Calculated properties

| Compound | Symmetry | Case | Method | Result |
|---|---|---|---|---|
| F$_{5}$Na$_{2}$Pd | C2/m | - | r2SCAN+rVV10 | total magnetic moment per atom 0.0 μ_B/atom |
| Al3BC3 | P63/mmc | (21-30) surface | DFT (r2SCAN) | surface formation energy 1.9 J/m^2 |